compound & space group & system & experiment & theory & remark & result \\
\hline
tetragonal PbHfO$_2$S & #123 & - & - & PBE & - & average volume per atom 18 Å³/atom \\
tetragonal strontium magnesium tungstate & #87 & under biaxial strain of -3.6% in the (001) plane & - & PBE & - & out-of-plane strain normal to (001) 3.306 % \\
cubic Ru$_2$AlO$_4$ & #227 & - & - & r2SCAN & doubtful: it includes the strain energy of another functional's geometry & formation energy per atom -1.5 eV per atom \\
Si3Ge5 & P-43m & - & - & PBE & - & unit-cell parameter a 5.649 Å; D$_{calc}$ 4.122 g/cm^3; average nearest-neighbor distance 2.441 Å; shortest Si nearest-neighbour distance 2.436 Å; d$_{max}$ from Si to its first coordination shell 2.436 Å \\
Mn3AlC & Pm-3m & - & ordered moment = 1.25 μB (perovskite type, for Mn) & PBEsol & - & electronic density of states near the Fermi level (within about 0.2 eV) 0.777 states/eV per atom; spin polarization ratio near the Fermi energy -41.14 %; highest spin magnetic moment among all atomic sites 1.330 Bohr magnetons \\
berndtite (tin disulfide) & #164 & - & - & MACE-MPA-0+D3(BJ) (machine-learned potential) & - & total-energy difference E − E_Fd-3m 3.79 meV per atom \\
cubic LaSnAlTiO$_6$ & #216 & uniaxial strain ∥ [001]: -3.6%, transverse dimensions constant & - & PET-OMAD-S (machine-learned potential) & - & E$_{strained}$ − E$_{unstrained}$ 15.73 meV per atom; longitudinal stress in uniaxial tension (+) or compression (−) -12.93 GPa \\
trigonal ordered Ga$_{0.75}$Al$_{0.25}$N & #156 & under biaxial strain of +1% in the (0001) plane & - & PBEsol & - & average volume per atom 11 Å³/atom \\
PbTe & - & sheet & - & BLYP & - & valence band maximum below the vacuum level 4.5 eV \\
orthorhombic scandium tantalate & #65 & cell parameters taken from AlTaO$_4$ & - & GW (G0W0@PBEsol) & - & computed minimum direct band gap 4.304 eV \\
rhombohedral ordered Ga$_{0.5}$Al$_{0.5}$P & #160 & under biaxial strain of -4.5% in the (0001) plane & - & SevenNet-0 (machine-learned potential) & - & average volume per atom 20 Å³/atom \\
C15 CaAl$_2$ & #227 & - & formation enthalpy = -100 kJ/mol, or -0.346 eV/atom & PBEsol & doubtful: it includes the strain energy of another functional's geometry & formation energy per atom -0.3 eV per atom \\